compound; space group; theory; strain at the best match to Ni(001) that keeps its symmetry [%]; smallest cell that fits Ni(001) within 2% [Å²]; strain at the best simple match to Ni(001) that keeps its symmetry [%]; strain at the best simple match to Ni(001) [%]
anti-PbO-type CoS; -; r2SCAN meta-GGA; 4.0; 54; 4.0; 4.0
Be3 Co2 S5; #119; r2SCAN meta-GGA; 1.1; 12; 1.1; 1.1